Relaxed structures from a DFT study of Ca on Ga's site at the perfect basal screw dislocation in GaN (P63mc)

They can include metastable forms and reference structures, such as a clean host or a free molecule. Learned potentials proposed many of the starting structures, and made any amorphous part.

The defect in the dipole's cell (CaGa287N288, charge +1, net moment 2 μB), relaxed in r2SCAN:
576
Lattice="16.6421 -15.5336 1.5917 16.5744 15.5336 -1.592 0 0 12.7345" pbc="T T T"
N 23.254 7.474 -0.671
Ga 10.363 8.085 -0.628
N 12.203 7.453 -0.474
Ga 21.42 8.103 -0.508
N 21.429 10.053 -0.494
Ga 12.206 10.67 -0.491
N 21.423 4.868 -0.383
Ga 12.218 5.502 -0.414
N 17.735 7.458 -0.403
Ga 15.896 8.091 -0.396
N 15.897 10.042 -0.404
Ga 17.737 10.68 -0.398
N 15.901 4.865 -0.306
Ga 17.738 5.508 -0.312
N 17.733 12.631 -0.327
Ga 15.896 13.264 -0.305
N 12.202 2.264 -0.178
N 17.719 2.273 -0.115
Ga 15.888 2.915 -0.134
Ga 21.322 2.915 -0.129
N 23.009 2.129 -0.023
N 15.922 -0.318 0.148
Ga 17.751 0.325 0.131
N 21.394 -0.373 0.243
Ga 12.237 0.318 0.187
N 3.864 2.274 0.202
N 25.976 2.267 0.236
Ga 29.771 2.918 0.179
N 17.765 -2.907 0.332
Ga 15.926 -2.268 0.305
N 12.244 -2.914 0.391
Ga 21.434 -2.301 0.436
N 10.426 -0.322 0.381
Ga 23.199 0.288 0.396
Ga 10.41 -2.268 0.533
N 23.292 -2.888 0.637
Ga 7.609 2.903 0.556
N 7.614 4.853 0.608
Ga 26.039 5.489 0.614
N 10.405 -5.492 0.652
Ga 23.305 -4.847 0.66
N 27.007 -5.494 0.935
Ga 6.699 -4.85 0.936
N 9.429 7.444 0.95
Ga 24.198 8.097 0.889
N 6.689 -2.893 0.963
N 24.212 4.838 0.996
Ga 9.443 5.491 0.964
Ga 27.012 -2.266 1.055
N 20.493 7.463 1.1
Ga 13.133 8.088 1.124
N 13.134 10.037 1.105
Ga 20.501 10.683 1.115
N 28.845 -2.913 1.194
Ga 4.854 -2.271 1.172
N 27.021 -0.315 1.205
N 9.392 2.248 1.245
Ga 24.114 2.898 1.25
N 13.144 4.861 1.202
Ga 20.492 5.515 1.206
N 14.972 7.454 1.196
Ga 18.655 8.096 1.183
N 18.661 10.046 1.186
Ga 14.974 10.675 1.188
Ga 6.645 0.349 1.312
N 18.653 4.872 1.291
Ga 14.979 5.504 1.272
N 14.971 12.625 1.27
Ga 18.658 13.267 1.272
N 4.839 -0.319 1.385
N 32.537 -0.319 1.442
Ga 28.841 0.317 1.392
Ga 13.132 2.914 1.405
Ga 1.15 0.327 1.471
N 14.964 2.271 1.474
N 20.392 2.262 1.485
Ga 18.598 2.923 1.48
N 15.014 -13.267 1.706
Ga 18.685 -12.613 1.742
Ga 14.995 0.322 1.722
N 28.798 2.266 1.733
N 13.17 -0.321 1.794
N 18.658 -0.327 1.757
Ga 20.48 0.324 1.782
Ga 4.797 2.926 1.833
N 18.7 -10.663 1.903
Ga 15.022 -10.027 1.906
N 15.005 -2.909 1.912
Ga 18.679 -2.274 1.922
Ga 26.966 2.914 1.884
N 13.185 -10.673 1.964
Ga 20.536 -10.022 1.994
N 15.009 -8.08 1.986
Ga 18.692 -7.442 2.006
N 18.691 -5.493 2.002
Ga 15.008 -4.858 1.993
N 20.516 -2.918 2.033
Ga 13.167 -2.271 1.958
Ga 9.443 0.318 1.964
N 6.593 2.242 2.02
N 20.533 -8.074 2.094
Ga 13.17 -7.443 2.053
N 13.17 -5.496 2.072
Ga 20.531 -4.866 2.082
N 24.274 -0.323 2.07
N 9.459 -8.093 2.221
N 9.462 -2.901 2.166
Ga 24.238 -2.266 2.25
N 26.995 4.85 2.156
Ga 6.664 5.488 2.19
Ga 24.233 -7.449 2.301
N 24.238 -5.492 2.273
Ga 9.471 -4.851 2.256
N 7.634 -5.485 2.51
Ga 26.077 -4.859 2.517
Ga 7.638 -2.256 2.544
N 23.264 7.447 2.502
N 26.066 -2.907 2.605
N 10.387 4.851 2.597
Ga 23.261 5.5 2.603
Ga 10.364 8.082 2.555
N 12.204 7.451 2.709
Ga 21.426 8.096 2.674
N 21.433 10.047 2.69
Ga 12.208 10.668 2.691
N 3.921 -2.899 2.764
Ga 29.777 -2.272 2.811
N 7.685 -0.311 2.756
Ga 26.041 0.319 2.811
Ga 10.377 2.909 2.834
N 21.424 4.87 2.796
Ga 12.218 5.501 2.77
N 17.733 7.46 2.784
Ga 15.894 8.092 2.788
N 15.898 10.042 2.779
Ga 17.737 10.68 2.786
N 23.166 2.238 2.917
N 15.898 4.866 2.88
Ga 17.733 5.512 2.876
N 17.735 12.631 2.855
Ga 15.898 13.264 2.875
N 2.08 -0.316 3.036
N 29.781 -0.321 2.964
Ga 3.904 0.338 3.024
Ga 31.609 0.321 3.048
N 12.202 2.264 3.008
Ga 21.367 2.918 3.005
N 17.694 2.272 3.092
Ga 15.872 2.917 3.061
N 17.763 -13.26 3.31
Ga 15.936 -12.617 3.315
N 15.913 -0.32 3.336
Ga 17.739 0.325 3.322
Ga 29.742 2.915 3.339
N 21.432 -0.328 3.42
Ga 12.237 0.318 3.371
N 3.866 2.274 3.384
N 15.941 -10.669 3.484
Ga 17.777 -10.025 3.501
N 17.76 -2.907 3.522
Ga 15.921 -2.269 3.491
Ga 23.242 0.338 3.527
N 25.984 2.256 3.479
N 21.465 -10.658 3.587
Ga 12.252 -10.03 3.581
N 12.238 -8.082 3.648
N 17.771 -8.077 3.591
Ga 15.931 -7.441 3.579
N 15.93 -5.493 3.587
Ga 17.768 -4.856 3.587
N 12.243 -2.916 3.575
Ga 21.451 -2.277 3.618
N 10.426 -0.321 3.565
Ga 21.464 -7.446 3.702
N 21.466 -5.494 3.688
Ga 12.242 -4.863 3.669
Ga 10.41 -2.267 3.717
Ga 7.608 2.903 3.74
Ga 10.397 -7.449 3.8
N 10.403 -5.498 3.832
Ga 23.304 -4.854 3.845
N 23.291 -2.899 3.828
N 7.613 4.853 3.793
Ga 26.05 5.496 3.798
N 23.302 -8.092 3.872
N 27.01 -5.5 4.12
Ga 6.698 -4.844 4.122
N 6.689 -2.89 4.147
Ga 9.443 5.489 4.149
N 9.43 7.442 4.134
Ga 24.2 8.09 4.069
Ga 27.018 -2.271 4.234
N 24.225 4.862 4.182
Ga 24.213 2.917 4.324
N 20.497 7.462 4.282
Ga 13.133 8.086 4.308
N 13.137 10.035 4.288
Ga 20.502 10.681 4.298
N 28.851 -2.917 4.376
Ga 4.853 -2.27 4.356
N 27.035 -0.323 4.378
N 9.392 2.249 4.429
N 13.144 4.861 4.387
Ga 20.496 5.515 4.389
N 14.972 7.454 4.38
Ga 18.658 8.097 4.367
N 18.662 10.046 4.37
Ga 14.976 10.673 4.372
Ga 6.645 0.349 4.496
N 18.66 4.871 4.472
Ga 14.978 5.505 4.458
N 14.978 12.623 4.453
Ga 18.658 13.267 4.456
N 4.838 -0.318 4.569
N 32.541 -0.319 4.619
Ga 28.852 0.315 4.571
N 20.451 2.271 4.633
Ga 13.128 2.914 4.593
Ga 1.154 0.327 4.651
N 14.957 2.271 4.667
Ga 18.631 2.922 4.652
N 15 -13.263 4.882
Ga 18.688 -12.612 4.922
N 18.675 -0.318 4.936
Ga 14.991 0.322 4.91
N 28.82 2.261 4.92
N 13.168 -0.322 4.98
Ga 20.498 0.334 4.963
Ga 4.797 2.926 5.016
N 13.181 -10.674 5.145
N 18.701 -10.662 5.085
Ga 15.017 -10.028 5.088
N 15.003 -2.908 5.098
Ga 13.166 -2.271 5.142
Ga 18.684 -2.269 5.104
Ga 9.443 0.319 5.148
Ga 26.999 2.916 5.07
Ga 20.537 -10.022 5.177
N 15.007 -8.08 5.169
Ga 13.167 -7.444 5.234
Ga 18.694 -7.439 5.189
N 18.695 -5.489 5.186
Ga 15.006 -4.858 5.177
N 20.524 -2.904 5.212
N 24.287 -0.31 5.23
N 6.592 2.243 5.204
N 20.534 -8.074 5.279
N 13.169 -5.497 5.255
Ga 20.534 -4.857 5.263
N 9.462 -2.903 5.349
N 27.004 4.853 5.341
N 9.463 -8.087 5.407
Ga 9.47 -4.855 5.438
Ga 24.243 -2.259 5.425
Ga 6.664 5.489 5.374
Ga 24.234 -7.453 5.485
N 24.24 -5.498 5.456
N 7.633 -5.489 5.691
Ga 26.077 -4.863 5.697
Ga 7.638 -2.255 5.728
N 23.266 7.452 5.681
Ga 10.364 8.081 5.739
N 26.067 -2.912 5.783
N 10.387 4.852 5.782
Ga 23.271 5.501 5.785
N 3.921 -2.9 5.947
N 7.685 -0.31 5.94
N 12.205 7.452 5.894
Ga 21.429 8.096 5.858
N 21.434 10.048 5.873
Ga 12.213 10.663 5.874
Ga 29.784 -2.277 5.99
Ga 26.059 0.321 5.972
N 23.207 2.251 5.997
Ga 10.376 2.909 6.02
N 21.431 4.878 5.978
Ga 12.218 5.501 5.955
N 17.734 7.459 5.965
Ga 15.896 8.091 5.972
N 15.898 10.041 5.963
Ga 17.738 10.68 5.97
N 17.735 12.631 6.04
N 29.797 -0.328 6.141
N 15.903 4.865 6.063
Ga 17.738 5.51 6.058
Ga 15.898 13.263 6.061
N 2.079 -0.316 6.22
Ga 3.903 0.339 6.208
Ga 31.622 0.32 6.227
N 12.199 2.264 6.194
Ga 15.888 2.917 6.241
Ga 21.405 2.929 6.169
N 17.72 2.275 6.267
N 17.767 -13.26 6.488
Ga 15.94 -12.616 6.484
N 15.922 -0.317 6.518
Ga 17.75 0.328 6.503
Ga 29.785 2.919 6.501
N 21.449 -0.317 6.6
Ga 12.236 0.319 6.556
N 3.865 2.275 6.567
N 15.943 -10.668 6.664
Ga 17.777 -10.024 6.682
N 17.764 -2.903 6.703
Ga 15.925 -2.267 6.674
N 10.425 -0.321 6.749
Ga 23.255 0.36 6.682
N 26.014 2.252 6.663
N 21.465 -10.657 6.771
Ga 12.258 -10.027 6.764
N 12.241 -8.079 6.832
N 17.772 -8.075 6.773
Ga 15.932 -7.44 6.76
N 15.932 -5.491 6.77
Ga 17.77 -4.854 6.77
N 12.243 -2.915 6.76
Ga 21.458 -2.27 6.8
Ga 21.463 -7.445 6.885
N 21.467 -5.492 6.869
Ga 12.242 -4.863 6.853
Ga 10.41 -2.266 6.9
Ga 7.607 2.904 6.923
Ga 10.399 -7.447 6.986
N 10.403 -5.495 7.016
Ga 23.305 -4.856 7.025
N 23.295 -2.901 7.003
N 7.613 4.854 6.976
Ga 26.052 5.494 6.98
N 23.302 -8.09 7.056
Ga 24.202 8.101 7.247
N 27.012 -5.499 7.303
Ga 6.698 -4.843 7.304
N 6.688 -2.889 7.33
Ga 9.442 5.491 7.333
N 9.43 7.445 7.318
Ga 27.028 -2.288 7.403
N 24.228 4.862 7.357
Ga 4.852 -2.269 7.539
N 27.064 -0.344 7.532
Ga 24.227 2.914 7.465
N 20.496 7.463 7.463
Ga 13.134 8.086 7.493
Ga 18.658 8.096 7.55
N 13.136 10.036 7.475
Ga 20.502 10.684 7.48
N 28.86 -2.923 7.557
N 9.391 2.249 7.613
N 13.146 4.861 7.571
Ga 14.981 5.504 7.641
Ga 20.502 5.515 7.573
N 14.973 7.454 7.564
N 18.661 10.046 7.553
Ga 14.976 10.673 7.557
N 14.975 12.623 7.638
Ga 18.658 13.267 7.64
Ga 6.644 0.349 7.68
Ga 28.877 0.308 7.744
N 18.665 4.873 7.655
N 4.837 -0.318 7.752
N 32.54 -0.32 7.807
Ga 1.153 0.327 7.837
N 14.965 2.272 7.846
N 20.479 2.281 7.804
Ga 13.134 2.914 7.775
Ga 18.651 2.925 7.833
N 15.03 -13.266 8.059
Ga 18.685 -12.612 8.105
N 18.686 -0.315 8.116
Ga 14.996 0.323 8.092
Ga 20.509 0.343 8.143
N 28.896 2.253 8.077
N 13.171 -0.32 8.162
Ga 4.795 2.926 8.2
Ga 27.095 2.901 8.19
N 13.191 -10.671 8.326
N 18.7 -10.662 8.268
Ga 15.024 -10.026 8.27
N 15.005 -2.907 8.28
Ga 13.168 -2.27 8.325
Ga 18.689 -2.266 8.286
Ga 9.442 0.318 8.332
Ga 20.536 -10.022 8.36
N 15.011 -8.078 8.352
Ga 13.171 -7.443 8.416
Ga 18.694 -7.439 8.373
N 13.171 -5.496 8.439
N 18.697 -5.488 8.369
Ga 15.008 -4.857 8.36
Ga 20.536 -4.856 8.445
N 20.529 -2.902 8.39
N 24.309 -0.338 8.394
N 6.591 2.243 8.388
N 20.534 -8.074 8.461
N 9.462 -2.898 8.532
N 27.009 4.837 8.52
N 9.466 -8.086 8.591
N 24.241 -5.491 8.641
Ga 9.472 -4.848 8.62
Ga 24.245 -2.28 8.601
Ga 6.663 5.489 8.558
Ga 24.234 -7.449 8.669
N 23.258 7.482 8.847
N 7.636 -5.48 8.871
Ga 26.08 -4.863 8.882
Ga 7.637 -2.256 8.913
Ga 10.363 8.084 8.925
N 26.077 -2.908 8.964
N 10.387 4.852 8.965
Ga 23.277 5.524 8.965
Ga 21.426 8.104 9.037
N 3.92 -2.898 9.13
N 7.684 -0.31 9.124
Ga 26.081 0.251 9.104
N 23.239 2.201 9.097
Ga 12.218 5.502 9.138
N 12.203 7.453 9.077
N 17.735 7.458 9.149
N 15.898 10.041 9.148
N 21.43 10.055 9.057
Ga 12.209 10.666 9.06
Ga 29.782 -2.28 9.176
Ga 10.377 2.909 9.202
N 15.905 4.865 9.247
N 21.437 4.879 9.159
Ga 17.741 5.509 9.241
Ga 15.897 8.091 9.156
Ga 17.738 10.679 9.154
N 17.734 12.631 9.224
Ga 15.896 13.263 9.246
N 29.789 -0.329 9.334
Ga 21.459 2.93 9.346
N 2.078 -0.316 9.406
Ga 3.902 0.338 9.393
Ga 31.618 0.317 9.416
N 12.201 2.264 9.375
N 17.725 2.274 9.441
Ga 15.893 2.916 9.421
N 17.769 -13.261 9.675
Ga 15.942 -12.618 9.673
N 15.926 -0.317 9.699
Ga 12.237 0.318 9.739
Ga 17.755 0.327 9.684
Ga 29.784 2.915 9.697
N 15.943 -10.67 9.849
N 21.449 -0.322 9.776
Ga 23.257 0.341 9.825
N 26.266 2.133 9.762
N 3.864 2.274 9.752
Ga 12.262 -10.028 9.946
Ga 17.778 -10.025 9.866
Ga 15.932 -7.44 9.944
N 12.244 -2.912 9.942
N 17.765 -2.903 9.883
Ga 15.926 -2.267 9.856
N 10.426 -0.321 9.932
N 21.465 -10.657 9.954
N 12.244 -8.081 10.014
N 17.772 -8.077 9.956
N 15.932 -5.491 9.953
Ga 12.244 -4.859 10.036
Ga 17.77 -4.854 9.952
Ga 21.457 -2.275 9.983
Ga 21.465 -7.445 10.068
N 21.471 -5.492 10.05
Ga 10.41 -2.267 10.085
Ga 7.608 2.904 10.107
N 23.302 -8.09 10.24
Ga 10.406 -7.436 10.164
N 10.406 -5.487 10.197
Ga 23.307 -4.85 10.214
N 23.3 -2.889 10.19
N 7.613 4.853 10.16
Ga 26.039 5.519 10.153
Ga 24.201 8.074 10.432
N 27.009 -5.494 10.491
Ga 6.7 -4.849 10.49
N 6.689 -2.892 10.514
N 24.219 5.021 10.525
Ga 9.442 5.491 10.516
N 9.429 7.444 10.501
Ga 27.017 -2.282 10.599
N 20.5 7.46 10.647
N 28.85 -2.914 10.745
Ga 4.853 -2.271 10.723
N 14.972 7.455 10.747
Ga 13.133 8.088 10.676
Ga 18.66 8.094 10.733
N 13.134 10.038 10.658
N 18.661 10.045 10.737
Ga 14.975 10.674 10.74
Ga 20.5 10.685 10.664
N 27.034 -0.32 10.752
N 9.391 2.249 10.796
N 13.145 4.861 10.753
N 18.665 4.869 10.839
Ga 14.98 5.504 10.823
Ga 20.503 5.508 10.754
N 14.972 12.625 10.822
Ga 18.657 13.268 10.824
N 4.838 -0.318 10.936
Ga 6.644 0.349 10.864
Ga 28.86 0.3 10.937
N 32.537 -0.32 10.995
Ga 1.151 0.327 11.022
N 14.965 2.271 11.024
N 20.488 2.272 10.982
Ca 24.355 2.795 11.013
Ga 13.134 2.914 10.956
Ga 18.655 2.918 11.007
N 15.028 -13.268 11.252
Ga 18.685 -12.613 11.292
N 13.172 -0.321 11.345
N 18.685 -0.317 11.298
Ga 14.997 0.322 11.273
Ga 20.516 0.329 11.332
N 28.87 2.248 11.285
Ga 4.796 2.925 11.384
N 13.189 -10.676 11.513
N 18.7 -10.662 11.453
Ga 15.024 -10.028 11.455
Ga 20.536 -10.022 11.545
N 15.01 -8.08 11.536
Ga 15.008 -4.857 11.544
N 15.006 -2.908 11.463
Ga 13.168 -2.27 11.509
Ga 18.688 -2.268 11.468
Ga 9.442 0.318 11.515
Ga 27.105 2.933 11.479
N 20.534 -8.073 11.645
Ga 13.171 -7.442 11.6
Ga 18.693 -7.442 11.556
N 13.17 -5.495 11.622
N 18.693 -5.493 11.552
Ga 20.533 -4.866 11.625
N 20.522 -2.918 11.565
N 24.262 -0.261 11.61
N 6.592 2.242 11.572
N 9.462 -2.904 11.717
N 27.005 4.853 11.701
Ga 6.663 5.489 11.741
N 9.483 -8.062 11.768
N 24.239 -5.492 11.825
Ga 9.469 -4.857 11.806
Ga 24.234 -2.234 11.791
Ga 24.234 -7.449 11.853
N 7.634 -5.494 12.059
Ga 26.073 -4.852 12.068
Ga 7.638 -2.257 12.096
N 10.387 4.852 12.148
Ga 23.261 5.522 12.133
N 26.06 -2.891 12.153
N 3.92 -2.897 12.314
N 7.685 -0.311 12.307
Ga 29.778 -2.276 12.366
Ga 26.046 0.319 12.36
Ga 10.377 2.909 12.385
N 29.78 -0.325 12.524
N 2.078 -0.315 12.589
Ga 3.903 0.338 12.576
Ga 31.611 0.317 12.602
N 17.765 -13.261 12.862
Ga 15.939 -12.618 12.864
N 15.941 -10.67 13.035
N 21.465 -10.658 13.138
Ga 12.267 -10.02 13.128
Ga 17.777 -10.026 13.051
N 17.77 -8.078 13.141
Ga 15.931 -7.441 13.129
N 15.931 -5.493 13.137
Ga 17.769 -4.857 13.135
N 12.244 -8.078 13.201
N 21.467 -5.49 13.237
Ga 12.243 -4.861 13.221
Ga 21.464 -7.444 13.253
N 23.301 -8.09 13.423
Ga 10.402 -7.441 13.353
